First-principles data

| Compound | System | Theory | Remark | d_N-H [Å] | d_N-Si [Å] | Nitrogen–silicon bond distance to the adsorbate [Å] | H-to-acceptor distance in the hydrogen bond received from nitrogen [Å] | Donated H-bond length (H···N) [Å] |
|---|---|---|---|---|---|---|---|---|
| β-Si$_3$N$_4$(0001) surface with 6.0 NH$_2$ and 6.0 NH groups per nm² | surface N atom (bonded to H and Si, and to Si of the adsorbate; accepting an H bond from N, donating an H bond to N; level with the adsorbate-free surface's top heavy atom) beside the adsorbed product of the step N-H* + SiPh(OMe)3 → N-SiPh(OMe)2* + MeOH, coverage 0.67 × 10¹⁴ cm⁻² | r2SCAN+rVV10 | the product may have lower forms | 1.03 | 1.73 | 1.70 | 2.39 | 1.94 |